Simulation summary

[rSCAN] ZrPd3Hg4 in I4/mmm, no. 139 (remark: doubtful: it includes the strain energy of another functional's geometry): energy of mixing ΔE_mix (reference states: ZrHg and PdHg, both in space group P4/mmm) = 130.1 meV atom⁻¹